{"compound": "zirconium platinum germanide (ZrPtGe)", "space_group": "P-6m2", "method": "r²SCAN", "theoretical density [g cm⁻³]": 9.83, "E_hull (compound itself excluded from the hull) [meV/atom]": 428, "cohesive energy (E_coh) [eV/atom]": 5.77, "density of states at the Fermi level [per eV per atom]": 0.50}
{"compound": "ordered Hf0.5Zr0.5O2", "space_group": "Cmmm", "method": "r²SCAN", "theoretical density [g cm⁻³]": 7.26, "cohesive energy (E_coh) [eV/atom]": 7.62}
{"compound": "Hf2Pb2N", "space_group": "P-3m1", "method": "r²SCAN", "theoretical density [g cm⁻³]": 12.05, "E_hull (compound itself excluded from the hull) [meV/atom]": 58, "cohesive energy (E_coh) [eV/atom]": 5.40, "density of states at the Fermi level [per eV per atom]": 0.27}
{"compound": "L21 AlMnCu2", "expt.": "density 6.55 g/cm³ (bcc, 298 K)", "method": "GGA-PBEsol", "theoretical density [g cm⁻³]": 6.96, "density of states at the Fermi level [per eV per atom]": 0.33}
{"compound": "NaCu4Cd2Ga5 intermetallic", "space_group": "P4/mbm", "method": "r²SCAN", "theoretical density [g cm⁻³]": 7.31, "E_hull (compound itself excluded from the hull) [meV/atom]": 99, "cohesive energy (E_coh) [eV/atom]": 2.78, "density of states at the Fermi level [per eV per atom]": 0.26}
{"compound": "ordered Ti3In0.5Ga0.5", "space_group": "Pm-3", "method": "r²SCAN", "theoretical density [g cm⁻³]": 5.71, "E_hull (compound itself excluded from the hull) [meV/atom]": 28, "cohesive energy (E_coh) [eV/atom]": 4.41, "density of states at the Fermi level [per eV per atom]": 1.07}
{"compound": "potassium cadmium trichloride", "space_group": "Pnma", "expt.": "density 3.33 g/cm³ (E24)", "method": "r²SCAN+rVV10", "theoretical density [g cm⁻³]": 3.42, "E_hull (compound itself excluded from the hull) [meV/atom]": -29, "cohesive energy (E_coh) [eV/atom]": 3.06}
{"compound": "Nb2Zr4C5As", "space_group": "P63/mmc", "method": "r²SCAN", "theoretical density [g cm⁻³]": 7.05, "E_hull (compound itself excluded from the hull) [meV/atom]": 39, "cohesive energy (E_coh) [eV/atom]": 7.30, "density of states at the Fermi level [per eV per atom]": 0.44}
{"compound": "CdGe3S4", "space_group": "R-3m", "method": "r²SCAN+rVV10", "theoretical density [g cm⁻³]": 4.36, "E_hull (compound itself excluded from the hull) [meV/atom]": 94, "cohesive energy (E_coh) [eV/atom]": 3.56}
{"compound": "Ta6RhSe2", "space_group": "I4/mmm", "method": "r²SCAN+rVV10", "theoretical density [g cm⁻³]": 13.67, "E_hull (compound itself excluded from the hull) [meV/atom]": 65, "cohesive energy (E_coh) [eV/atom]": 7.18, "density of states at the Fermi level [per eV per atom]": 0.61}
{"compound": "K12Hg2AsTe5", "space_group": "R-3m", "method": "r²SCAN+rVV10", "theoretical density [g cm⁻³]": 3.26, "E_hull (compound itself excluded from the hull) [meV/atom]": 12, "cohesive energy (E_coh) [eV/atom]": 2.40}
{"compound": "LaCu3 intermetallic", "space_group": "P21/m", "method": "r²SCAN+rVV10", "theoretical density [g cm⁻³]": 7.92, "E_hull (compound itself excluded from the hull) [meV/atom]": 46, "cohesive energy (E_coh) [eV/atom]": 4.26, "density of states at the Fermi level [per eV per atom]": 0.64}
{"compound": "V2Zn2Ag3CaO12", "space_group": "Pn-3", "method": "r²SCAN", "theoretical density [g cm⁻³]": 6.16, "E_hull (compound itself excluded from the hull) [meV/atom]": 103, "cohesive energy (E_coh) [eV/atom]": 4.42, "density of states at the Fermi level [per eV per atom]": 0.33}
{"compound": "barium ruthenium germanide (Ba2RuGe3)", "space_group": "P-62m", "method": "r²SCAN", "theoretical density [g cm⁻³]": 6.34, "cohesive energy (E_coh) [eV/atom]": 4.20, "density of states at the Fermi level [per eV per atom]": 0.567}
{"compound": "strontium copper tin oxide (Sr7Cu16SnO24)", "space_group": "Pmm2", "method": "r²SCAN+U", "theoretical density [g cm⁻³]": 5.52, "E_hull (compound itself excluded from the hull) [meV/atom]": 83}
{"compound": "strontium peroxide", "space_group": "I4/mmm", "expt.": "density 4.71 g/cm³ (tetragonal, X-ray density)", "method": "r²SCAN+U+rVV10", "theoretical density [g cm⁻³]": 4.83}